Computed values

With r2SCAN+U, we obtain for triclinic Cu20CrO40As7 (P1, #1) an incompressibility of 92 GPa.